DFT results

According to HSE06 on r²SCAN geometries, an O atom (bonded to 3 In; 1.49 Å from the defect) at interstitial H (charge +1; as a hydroxyl; nearest metals Ga at 2.3 Å, In at 2.6 Å, In at 2.7 Å, In at 2.9 Å and In at 2.9 Å) in amorphous In-Ga-Zn oxide (In:Ga:Zn = 2:3:1) (remark: such values missed their lab check; a learned potential made the glass) has a ¹⁷O quadrupole coupling C_Q (eQV_zz/h) of -4.70 MHz.

According to r²SCAN, an O vacancy with added 2 H near the interface of SiO2 on Si(001) (model 3) (z = 5.6 Å into amorphous SiO₂, with z = 0 at interface 1) (remark: one site in one model; includes a wider rearrangement of the stack; the passivant doesn't stay bonded at the defect; its depth differs with its charge; not checked against measurements) has a total binding energy with respect to 2 isolated H atoms (positive = stable), with the charge state held at +2 of 3.53 eV.

According to PBEsol on rescaled r²SCAN geometries, a freestanding 2.87 nm thick membrane with (100) surface orientation, made of AlSc (Pm-3m, #221) (17 atomic planes, both outermost planes Al, [010] transport at 300 K) (remark: not checked against measurements) has a width-normalized ballistic conductance at ΔEF = -0.2 eV of 14.7 G₀/nm, a width-normalized ballistic conductance at ΔEF = -0.1 eV of 14.1 G₀/nm, a width-normalized ballistic conductance at ΔEF = +0.1 eV of 12.9 G₀/nm and a width-normalized ballistic conductance at ΔEF = +0.2 eV of 13.0 G₀/nm.

At the rev-vdW-DF2 level, an ordered monolayer of the sulfonic acid C8H18O3S (R-SO3H → RSO3* + ½ H2, R = octyl) on bare NiAl(110) (4.33 molecules per nm², 1 per cell) (remark: this kind of calculation missed its lab check; such tilts were far too large) shows a cant angle of the chains from the surface normal of 36 deg.

At the GGA-PBEsol level, solute Mg at the coherent Rh(111)/Ru(0001) heterointerface (Γ = 1/0.75 atoms/nm², 1:1 interface supercell, twisted by 0°, Ru lattice strained -0.6% and -0.6%) (remark: the same calculation in r2SCAN missed its lab check; an idealized interface, with no sites tried inside the Ru; the conductor would break within itself first) shows a solute-induced change in the work of separation per solute atom in the Rice-Wang model, solute on the Rh side after fracture (negative = embrittling) of -0.78 eV.

According to r²SCAN+rVV10 on r²SCAN geometries, a single interstitial Ru atom in a-Ge₂As₃Se₅ (EF = Eg/2 above the VBM) (remark: not checked against measurements; a learned potential made the glass; the guest binds to a flaw of the glass in some cells) has a ground-state charge state of 0.00 e.

At the HSE level, Sn on Ga's site next to Zn on Ga's site in InGaZnO4 (P2/m) (with its cations ordered, net spin 1 μB at charge +1 and 0 μB at charge 0) (remark: from an extrapolated curve; such barriers missed their lab check, and real ones can be far lower) shows a Marcus activation energy for electron capture by the defect in charge state +1 of 1.11 eV, a height of the crossing point above the initial-state minimum in the configuration coordinate diagram, hole capture at q = 0 of 0.10 eV and a Marcus hole-capture barrier, q = 0 of 0.13 eV.

At the DD-PBE0 on r²SCAN geometries level, an extra Ti atom in organosilicate glass (SiCOH) with CH2 as a quarter of its bridges (Fermi level at mid-gap) (remark: not checked against measurements; the glass is a bond-switching model) shows a ground-state charge state of 1 e.

According to rev-vdW-DF2, a cluster of 5 Zn atoms on the bare MgO(100) surface (best structure from the search, no reaction with the substrate) (remark: the same calculation in r2SCAN+rVV10 missed its lab check; a larger cell may hold a lower, longer shape) has a binding energy per atom relative to isolated adatoms (positive = bound) of 0.16 eV, a single-atom removal energy, referenced to an isolated adatom on the surface of 0.16 eV, an E_f/atom, referenced to the bulk metal of 0.78 eV, a binding energy per atom relative to free atoms (positive = bound) of 0.32 eV and a splitting energy into 3-atom + 2-atom adsorbed clusters of 0.49 eV.

At the DD-PBE0 on HSE06 geometries level, C on Si's site next to Mg on Si's site in 4H-SiC (P63mc) (4H polytype, charge 0, spin 1, on the hexagonal site of Si and the quasi-cubic site of Si, about C1 symmetry, nucleus: Si with 4 C at 1.86 to 1.89 Å, 1.86 Å from the atom with the most spin) (remark: the ground state is unsure; the isotropic part lacks core polarization) shows an A_iso(²⁹Si) of 15.0 MHz and a ²⁹Si anisotropic HFCC A_aniso (A∥ = A_iso + 2A_aniso) of 0.31 MHz.

According to r²SCAN with HSE06 band edges, a B_Al center in AlGa₃P₄ (P-43m, #215) (chemically ordered alloy) has a single stable charge state of the dopant of 0.00 e.

According to PBE0-D3(BJ)/SMD//B3LYP-D4, Si-N bond breaking by H2O (HF-assisted, aqueous, Si3N4 cluster model Si(OH)₃-NH₂) (with 3 extra explicit water molecules and 1 M etchant, via an associative route other than the lowest route identified) (remark: this method missed its lab check; ωB97M-V's Si-N barriers are far below those from measured etch rates) has a Gibbs free energy barrier at 25 °C (largest rise from the reactants or any preceding minimum) of 21.3 kJ mol⁻¹.

At the r²SCAN+rVV10 on rescaled r²SCAN geometries level, interstitial Br in Al3Sc (Pm-3m) (most stable site, Br takes a site of Al and pushes that atom out, Br next to 9 Al and 4 Sc, host Al displaced off the lattice sites, Br taken from HBr with release of H2) (remark: not checked against measurements) shows a solution energy without ZPE correction of 4.63 eV and an impurity solution energy after r2SCAN zero-point correction of 4.62 eV.

According to B3LYP-D4/C-PCM, cleavage of the Hf-N linkage between Hf(NH₂)₃ and NHHf(NH₂)₃ by H₃PO₄ in aqueous solution (cluster model of a nitrogen-rich Hf nitride) (3 additional explicit waters, etchant concentration 1 mol/L, via initial coordination of the entering group to the metal) (remark: this method missed its lab check; the metal has fewer neighbors than in many solids, so may react far more easily than its film; the metal may hold too few waters; ωB97M-V's barriers on metals are below measured ones; forms with a further bridge, which can be much lower, were left out) has a free-energy increase ΔG at 25 °C between the two states identified by ωB97M-V as setting the barrier of 63.0 kJ mol⁻¹.

At the PBEsol ΔSCF on r²SCAN+rVV10 geometries level, a surface N atom (bonded to H and 2 Si, and to W of the adsorbate; 0.7 Å below the adsorbate-free surface's top heavy atom) beside intact adsorbed WF6 on a-Si₃N₄ terminated by F (4.3 nm⁻²) and NH (4.3 nm⁻²) (0.86 nm⁻² coverage) (remark: its lab check passed, but had no case like this; one small patch, and a learned potential made the glass; the surface is metastable, as it has a lower form; at best metastable, as a reacted form is lower) shows a N 1s binding energy (referenced to the vacuum level of the adsorbate-free surface, calibrated to one measured line) of 403.75 eV and a N 1s chemical shift referenced to the substrate's own N 1s line of 0.82 eV.

At the HSE level, the Be_Ga–Fᵢ complex in wurtzite gallium nitride (ground-state configuration in each charge state) (remark: not checked against measurements) shows a (0/−) defect level above the top of the valence band of 1.67 eV, a pressure coefficient of the energy separation from the VBM up to the (0/-1) level of 8 meV/GPa and a pressure derivative of the (0/-1) level depth below the conduction-band minimum of 30 meV/GPa.

At the RPBE level, migration of the complex of substitutional Mn and a vacancy on Al sites along the Σ3 (111) symmetric tilt grain boundary about [1-10] in CsCl-structured IrAl (remark: not checked against measurements) shows a ΔEm ([1-10]) of 1.18 eV, a ΔEm ([11-2]) of 1.18 eV, a migration barrier along the easiest direction, referenced to bulk of -1.60 eV and a migration barrier in the easiest direction minus the bulk's, plus the segregation energy of 0.04 eV.

According to r²SCAN, a Zn atom (bonded to 3 O and 2 H; to 4 O without the defect; 1.76 Å from the defect) at an O vacancy holding two H (charge 0; as two H on metals; the missing O was bonded to 2 Ga and 1 Zn; nearest metals Ga at 1.8 Å, Zn at 2.0 Å, Zn at 3.0 Å, Zn at 3.1 Å and Ga at 3.2 Å) in amorphous ternary oxide containing gallium and zinc in a mole ratio of 1 to 1 (remark: such values missed their lab check; a learned potential made the glass; includes a lasting rearrangement of the glass) has a nuclear quadrupole coupling constant C_Q of ⁶⁷Zn of 33.3 MHz and a quadrupolar asymmetry parameter ηQ of 0.40.

According to RPBE on rescaled r²SCAN geometries, a free-standing 0.66 nm thick (112) film of NbP (I41md) (6 atomic layers, unlike faces with the top one Nb-terminated, with 3.4 F atoms/nm² adsorbed in an ordered layer on the top face, 300 K, current along [11-1]) (remark: not checked against measurements; functionals differ widely on its moments) has a ballistic Landauer conductance per width of 2.33 G₀/nm, a ballistic conductance per unit cross-sectional area of 0.274 ×10¹⁵ S/m², a ballistic conductance per unit area relative to bulk of 7.43, a conductivity relative to bulk at the same constant relaxation time of 4.23, a majority-spin fraction of the ballistic conductance of 55 % and a ballistic conductance relative to the clean film along the same crystal direction of 0.691.

According to B3LYP-D4/C-PCM with no outer waters, [Ti(C₂H₈O₇P₂)(OH)₂(H₂O)₂]²⁺ in aqueous solution (octahedral, singlet, ligand bound by 2 phosphoryl O, protonated at alcohol O and phosphoryl O ×4; ligand, in any protonation state: 1-hydroxyethane-1,1-diphosphonate) has a bond distance between Ti and the ligand's phosphoryl O of 2.086 angstrom, a length of the Ti–O(H) bond of 1.785 angstrom and a Ti–OH2 bond length of 2.089 angstrom.

According to rev-vdW-DF2, Si₂H₆(a) → SiH₃SiH₂(a) + H(a) on Rh(111) precovered with 1.3 hexafluoroacetylacetonato ligands/nm² (1.57 nm² cell, hfac: hexafluoroacetylacetonate) (remark: this method missed its lab check on clean surfaces' barriers; it may split as it lands; no saddle was found on the path; further bonds break past the saddle) has an energy barrier of the proposed pathway from the adsorbed reactant of 0.02 eV.

At the HSE level, the Be_C–Ge_C complex in diamond (carbon) (charge -1, spin 1/2, about C3v symmetry, nucleus: Be with 3 C at 1.61 Å and 1 Ge at 1.88 Å, part of the defect, 1.88 Å from the atom with the most spin) shows a Np↑ − Np↓ in the atom's PAW sphere of 0.134 electrons.

According to LC-ωPBE-D3(BJ)/SMD//B3LYP-D4, the aqueous cleavage of the Si-O bond of Si(GeH3)3-OH (a cluster model of SiGe) by H3PO4 (3 further explicit waters, etchant at 1 mol/L, direct path with no adduct) (remark: this method missed its lab check) has a free energy of the pre-reaction complex with respect to the isolated reactants at 25 °C of 20.0 kJ mol⁻¹, a free energy of the activated complex relative to the isolated reactants, new Si-O bond forming as an old Si-O bond breaks with H transfer, 25 °C of 63.6 kJ mol⁻¹ and a ΔG of the product complex vs. separated reactants (25 °C) of 5.7 kJ mol⁻¹.

At the r²SCAN level, the Al_Hf–Liᵢ complex in monoclinic hafnium oxide (P2₁/c, #14) (defect charge of 0) shows a net atomic charge from Bader analysis for one O atom 3.0 Å from the center of the defect of -1.34 e, a net atomic charge from Bader analysis for one Hf atom 3.1 Å from the center of the defect of 2.63 e, a net atomic charge from Bader analysis for one Hf atom 3.3 Å from the center of the defect of 2.65 e, a net atomic charge from Bader analysis for one Hf atom 3.4 Å from the center of the defect of 2.64 e, an average Bader charge of 2 Hf atoms 3.5 Å from the defect center of 2.64 e and a net atomic charge from Bader analysis for one Hf atom 3.8 Å from the center of the defect of 2.63 e.